Calculated properties

With r²SCAN+rVV10, we obtain for a surface Ga atom (bonded to 4 O, and to F of the adsorbate; 1.1 Å below the adsorbate-free surface's top heavy atom) beside the adsorbed product of the step O-H* + WF6 → O-WF5* + HF on OH-terminated amorphous InGaZnO₄ (6.9 OH nm⁻²) (coverage 0.86 per nm²) (remark: one small patch, and a learned potential made the glass; the surface is metastable, as it has a lower form; the product may have lower forms) a shortest Ga–O bond of 1.84 Å, a longest Ga–O bond length of 1.97 Å and a Ga–F bond length to the adsorbate of 1.94 Å.